Computed values

indium gallium zinc oxide (InGaZnO4) [P2/m], W substitutional on In complexed with a Li substitutional on Zn, with its cations ordered, in its lowest form at each charge / HSE06 (remark: not checked against measurements) / lowest principal value of the elastic dipole (positive if it expands the crystal) (charge +2, Fermi level at the valence band top) -8.3 eV / middle principal value of the elastic dipole (positive if it expands the crystal) (charge +2, Fermi level at the valence band top) 3.4 eV / highest principal value of the elastic dipole (positive if it expands the crystal) (charge +2, Fermi level at the valence band top) 12.2 eV
bare W(110), full inhibitor layer of 1-octanethiol (bound by OctSH → C8H17S* + ½ H2), 1.48 nm² cell, 6.1 molecules per nm² / r2SCAN+rVV10 / mean length of the S-W bonds to the surface 2.59 Å / mean Bader charge of a molecule's largest adsorbed fragment -0.59 e / change in the cell's dipole moment from the uninhibited surface (positive if its positive end points outward) 1.67 e Å
amorphous InZnO_x (In/Zn = 1/1), O atom (bonded to 1 In and 3 Zn at 1.89 to 2.26 Å), defect-free, quenched sample 4 / r2SCAN with semicore states (remark: such values missed their lab check; a learned potential made the glass) / quadrupole coupling C_Q of ¹⁷O -2.22 MHz
Ruddlesden-Popper phase Sr2TiO4, (001) film clamped to the lattice of SrMoO3, space group Fmm2, the ideal Ruddlesden-Popper cell's axes a ≤ b / r2SCAN+rVV10 (remark: not checked against measurements) / lattice constant a 3.961 Å / lattice constant b 3.961 Å / lattice constant c 12.380 Å / volume per formula unit 97.12 Å³ / mean bond angle at the anions that join octahedra 178.8 degrees
germanium (Ge), O interstitial defect complexed with a substitutional P impurity, at the measured lattice, charge +1, atom: Ge with 1 O at 1.84 Å and 3 Ge at 2.42 to 2.43 Å, 1.8 Å from the defect / HSE06 ΔSCF on r2SCAN geometries (remark: such values missed their lab check; one k-point can split like atoms by about 0.3 eV; it made Ge-O's shifts about four times too small) / core-level Ge 2p binding-energy shift (relative to the perfect crystal) 0.77 eV
amorphous SiO2 with 4.1 OH per nm², bis(ethylcyclopentadienyl)ruthenium adsorbed on a full inhibitor layer of hexamethyldisilazane (bound by SiMe3(NHSiMe3) + H* → SiC3H9* + SiC3H11N; 2.8 per nm²), less one molecule per cell,, 1.45 nm² cell / transition-state theory on optB88-vdW//r2SCAN+rVV10 (remark: not checked against measurements; one patch of a glass that a learned potential made; the slab has a lower form; with estimated vibrations) / Arrhenius activation energy of molecular desorption (250 °C) 0.88 eV / log10 of the rate constant of molecular desorption in s⁻¹ (150 °C) 7.7 / log10 of the rate constant of molecular desorption in s⁻¹ (250 °C) 9.7 / log10 of the rate constant of molecular desorption in s⁻¹ (350 °C) 11.1
gas-phase electron-impact dissociative ionization GaF2I + e⁻ → F⁺ + GaFI + 2e⁻ / r2SCAN-D4//ωB97X-D3(BJ) (remark: not checked against measurements) / thermochemical threshold energy at 0 K 22.53 eV
amorphous In-Ga oxide (In:Ga = 1:5), Ga atom (bonded to 4 O at 1.82 to 1.85 Å) (the lower in coupling of 2 such), defect-free, quenched sample 2 / r2SCAN with semicore states (remark: such values missed their lab check; a learned potential made the glass) / quadrupole coupling C_Q of ⁷¹Ga -10.4 MHz
MoI* + * → Mo* + I* on Si-terminated tetragonal MoSi2(112), with * a surface site / RPBE//rev-vdW-DF2 / activation barrier from the adsorbed reactant 0.82 eV
gas-phase dissociative ionization e⁻ + SnMe2(OH) → SnMe2 + OH⁺ + 2 e⁻ / CCSD(T)//ωB97X-D3(BJ) (remark: not checked against measurements) / thermochemical threshold energy at 0 K 15.75 eV
monoclinic hafnium dioxide, Ti substitutional on Hf, charge -2, spin 1, about C1 symmetry, nucleus: Hf with 7 O at 1.97 to 2.29 Å, 3.92 Å from the atom with the most spin / r2SCAN on HSE06 geometries (remark: hardly checked against measurements for such a metal; the isotropic part lacks core polarization) / isotropic ¹⁷⁷Hf hyperfine coupling a 1.92 MHz / axial ¹⁷⁷Hf hyperfine coupling b (A∥ = a + 2b) -0.16 MHz
bare (001) surface of C54-TiSi2, C atom (bonded to H, 2 C and Pt, and to Ti of the surface) of intact adsorbed Pt(MeCp)Me3, coverage 0.64 per nm² / r2SCAN ΔSCF on r2SCAN+rVV10 geometries (remark: not checked against measurements; the thin slab distorts; the surface is metastable, as it has a lower form; partly dissociated, with a bond stretched by over 18%; at best metastable, as a reacted form is lower) / core-level C 1s binding-energy shift (relative to C bonded to H, 2 C and Pt in gaseous Pt(MeCp)Me3, 1.43, 1.43 and 2.33 Å from its heavy neighbours, after adding the adsorbate-free surface's work function) -1.78 eV / initial-state part of the C 1s shift (relative to C bonded to H, 2 C and Pt in gaseous Pt(MeCp)Me3, 1.43, 1.43 and 2.33 Å from its heavy neighbours, after adding the adsorbate-free surface's work function) 0.42 eV / final-state (screening) part of the C 1s shift (relative to C bonded to H, 2 C and Pt in gaseous Pt(MeCp)Me3, 1.43, 1.43 and 2.33 Å from its heavy neighbours, after adding the adsorbate-free surface's work function) -2.20 eV
gas-phase dissociative electron attachment e⁻ + TaCl(OMe) → TaCl + OCH3⁻ / PBE0-D3(BJ)//ωB97X-D3(BJ) (remark: not checked against measurements; a ground state's spin is unsure) / thermochemical threshold energy at 0 K 3.98 eV
In in place of Hf at the 180° domain wall on (010) in polar orthorhombic (Pca21) Hf0.5Zr0.5O2, with the tetragonal pattern reversed and the polar layers in register, which is locally Pbca, cations ordered in planes that alternate along c, charge -1, defect at (0, 0, 0) of the non-polar parent's cell, one defect per 53 Å² of wall, wall moving with oxygen crossing the cation plane / LDA on r2SCAN+rVV10 geometries (remark: not checked against measurements) / barrier for the same area of wall without the defect 0.766 eV
tetragonal ZrO2 (P42/nmc) whose cation sites are 3.12% Y and 3.12% Sc and whose O sites are 1.56% vacant for charge compensation, stress-free, one quasi-random Zr30YScO63 cell / LDA (remark: the same calculation in r2SCAN+rVV10 missed its lab check) / energy relative to the polar Pca21 phase -17.4 meV per formula unit
bare Ru(0001), recoil ejection of Ru from the surface, kick along the outward normal to the Ru atom, which has 9 Ru-Ru bonds to the surface and is outermost, 0.76 nm² cell at 0 K / r2SCAN molecular dynamics (remark: not checked against measurements) / outward kinetic energy left to the Ru once it has escaped (estimated after a recoil of 8.643 eV) 0.34 eV / outward kinetic energy left to the Ru once it has escaped (estimated after a recoil of 11.59 eV) 3.31 eV
reaction SiC* → C* + Si* on Co/Si-terminated CoSi(100) / harmonic transition-state theory on optB88-vdW//rev-vdW-DF2 (remark: the same calculation in rev-vdW-DF2 missed its lab check on barriers) / log10 of the forward rate constant in s⁻¹ (200 °C) 2.2 / log10 of the forward rate constant in s⁻¹ (300 °C) 4.1 / log10 of the forward rate constant in s⁻¹ (400 °C) 5.3
reaction Ir(CH2CHCH2)(CO)* → Ir(CH2CHCH2)* + CO* on Si-terminated IrSi(011) (axes b < a < c) / r2SCAN+rVV10//rev-vdW-DF2 (remark: the same calculation in rev-vdW-DF2 missed its lab check; the barrier may be too low, as DFT didn't follow the whole path) / activation barrier from the adsorbed reactant 0.89 eV
OH on Mo(111), 1.2 nm² cell / optB88-vdW//rev-vdW-DF2 (remark: the surface itself rearranges; at best metastable in rev-vdW-DF2) / mean formation energy per adsorbate (14.1 per nm², against H2O(g) and H2(g)) -1.12 eV
SiCl* → Cl* + Si* on Co(0001) / harmonic transition-state theory on RPBE//rev-vdW-DF2 / log10 of the forward rate constant in s⁻¹ (200 °C) 4.7 / log10 of the forward rate constant in s⁻¹ (300 °C) 6.1 / log10 of the forward rate constant in s⁻¹ (400 °C) 7.1 / log10 of the backward rate constant in s⁻¹ (300 °C, per site at unit coverages) 9.2
CaHfO3 crystallized in a perovskite lattice, (111) film at 0% biaxial strain, space group P21/c, pseudocubic axes a ≤ b ≤ c, single domain at 0 K and fixed strain / PBEsol (remark: not checked against measurements) / mean static permittivity 32.7 / static permittivity normal to the film 32.4 / static permittivity along a 43.1 / static permittivity along b 27.5 / static permittivity along c 27.5
polar o-ZrO2 with 3.12% of the cations replaced by Mg and 1.56% of the O sites left vacant as compensation, (001) film at +1% biaxial strain, one quasi-random Zr31MgO63 cell, uniform polarization reversal with oxygen crossing the cation planes, through Pbcm / HSE06 on r2SCAN+rVV10 geometries (remark: not checked against measurements) / switching barrier 164.1 meV per formula unit
tetragonal calcium disilicide, r2SCAN structure / LAK + Boltzmann transport with a constant mean free path (remark: not checked against measurements) / transverse orbital magnetoresistance Δρ/ρ (averaged over three axes, with field times mean free path at 100 T nm) 2.2 % / transverse orbital magnetoresistance Δρ/ρ (averaged over three axes, with field times mean free path at 1000 T nm) 45 % / longitudinal orbital magnetoresistance Δρ/ρ (averaged over three axes, with field times mean free path at 100 T nm) 0.89 % / longitudinal orbital magnetoresistance Δρ/ρ (averaged over three axes, with field times mean free path at 1000 T nm) 17 %
wurtzite CdSe [P63mc], C on Se's site / r2SCAN+rVV10 with HSE06 band edges / zero phonon line (electron capture at charge 0) 0.88 eV / relaxation energy (electron capture at charge 0) 0.41 eV / mean phonon energy (electron capture at charge 0) 19 meV / lower bound on the Huang Rhys factor (electron capture at charge 0) 21.6 / classical barrier to nonradiative capture (electron capture at charge 0) 0.14 eV / emission width at 300 K (electron capture at charge 0) 0.35 eV
initially bare (111)-oriented bixbyite In2O3 after a surface uptake of 2.3 × 10¹⁴ H atoms/cm², reaction H(g) → H(surface), 1.78 nm² cell / r2SCAN+rVV10 (remark: not checked against measurements; electrons probably enter the slab's conduction band, so it's sensitive to the cell and method) / mean reaction energy (from zero up to this coverage) -2.93 eV
aniline adsorbed on bare Cu2O(111), coverage 0.81 per nm², intact / RPBE-D3//r2SCAN+rVV10 / adsorption energy (negative if bound) -1.81 eV
the reaction CH3OH* → CH3* + OH* on Mo/N-terminated β-Mo2N(001) / r2SCAN+rVV10//rev-vdW-DF2 (remark: not checked against measurements) / reaction energy (each species adsorbed separately) -1.14 eV
4H-carborundum, P substitutional on Si, 4H polytype, quasi-cubic (k) Si site, charge +1, no free-carrier scattering, 1e20 defects/cm³ / r2SCAN + T-matrix and Boltzmann transport (remark: this method missed its lab check on dopants that give free carriers; the defect's scattering is probably a little low) / lattice thermal conductivity at 300 K (perpendicular to c) 442 W/(m K) / lattice thermal conductivity at 300 K (along c) 357 W/(m K)
Si(100)-(2×1), with one Cl on each dimer atom, etch step (*Si)2(*SiCl)Si• + F2(g) → (*Si)2(*SiCl)SiF + F(g) (the dangling bond taking F from F2), 1.18 nm² cell / r2SCAN+rVV10 (remark: not checked against measurements; other bonds change too) / reaction energy (from the separated reactants to the separated products) -4.09 eV
hafnium orthosilicate (HfSiO4) [I41/amd], H interstitial defect complexed with a F substitutional on O, charge 0, C1 symmetry, atom: the defect's H, with 1 Si as neighbours / r2SCAN / on-site force constant (stiffest axis, with all other atoms held) 20.0 eV/Å² / on-site force constant (middle axis, with all other atoms held) 6.90 eV/Å² / on-site force constant (softest axis, with all other atoms held) 2.02 eV/Å² / harmonic zero-point energy with H less that with D 78 meV
zinc-blende InAs [F-43m], Mn on In's site / DD-RSH-CAM (remark: this method missed its lab check) / highest stable charge 0.00 e / lowest stable charge -1 e
WF6 + clean bixbyite Y2O3(111) system, coverage 0.52 per nm², intact / r2SCAN+rVV10 (remark: not checked against measurements) / adsorption energy (negative if bound) -3.22 eV